Computed values

FeBi2F8 [C2/m], (010) surface, 7.3 Å film
functional: r²SCAN+rVV10
IP: 4.4 eV

K3NbSe2Te2 [Fmm2], (110) surface, 16.2 Å film
functional: HISS
IP: 5.8 eV

Ga₂SeSi [I4̄2d, tetragonal], (110) slab, d_slab = 10.0 Å
functional: HISS
IP: 5.6 eV

BaIn₂Te₄ [P4/nbm, tetragonal], (101) slab, d_slab = 5.4 Å
functional: r²SCAN+D4
IP: 5.3 eV

Cs4TlCl5 [I4], (110) surface, 7.6 Å film
functional: N12
IP: 4.9 eV

vacancy-ordered double perovskite cesium hafnium bromide [Fm3̄m, cubic], (111) slab, d_slab = 18.7 Å
functional: HSE06
IP: 7.1 eV

VNb2TaO8 [Imm2], (010) surface, 3.4 Å film
functional: r2SCAN
remark: not the ground state
IP: 5.4 eV

tetragonal bismuth oxychloride [P4/nmm, tetragonal], ultrathin sheet, 2L
functional: LDA
IP: 7.7 eV